crystal  system  theory  result
gaseous Zr(SiH3)(OMe)3  -  PBE0-D3(BJ)  Zr-Si bond length (central atom to ligand) 2.775 Å; Zr-O bond length (central atom to ligand) 1.909 Å; IAO net atomic charge on the central zirconium atom 1.43 e; atoms-in-molecules (AIM) charge of the central Zr atom 2.41 e
gaseous Zr(SiCl3)Cl3  -  PBE0-D3(BJ)  Zr-Si bond length (central atom to ligand) 2.727 Å; Zr-Cl bond length (central atom to ligand) 2.308 Å; IAO net atomic charge on the central zirconium atom 1.14 e; atoms-in-molecules (AIM) charge of the central Zr atom 2.19 e
gaseous Zr(SiMe3)Cl3⁻  doublet, anion of: trichloro(trimethylsilyl)zirconium  ωB97X-D3(BJ)  d(Zr–Si) 2.689 Å; length of the shortest bond between central Zr and ligand Cl 2.418 Å; longest center-to-ligand Zr–Cl distance 2.436 Å; minimum bond angle θ(Cl–Zr–Cl) 109 degrees; maximum Cl-Zr-Cl angle 130 degrees; minimum Cl-Zr-Si angle 96 degrees